Computed values

At the rev-vdW-DF2 level, an atomic F overlayer on the mixed Al–Ru-terminated (110) facet of RuAl (F coverage of 5.3 atoms/nm²) (remark: this method missed its lab check on pure metals) shows a layer adsorption energy per F atom, referenced to HF(g) minus ½ H₂(g), exothermic negative of -1.04 eV. According to r²SCAN+rVV10, the reaction Al(NH2)2* + F* + NH3(g) → Al(NH2)3* + HF(g) at the added Al atom (originally bonded to 5 F) on α-AlF₃(011̄2) with one extra AlF₃ formula unit (in-plane supercell area: 1.92 nm2) (remark: not checked against measurements) has a ΔE of ligand uptake of 0.65 eV.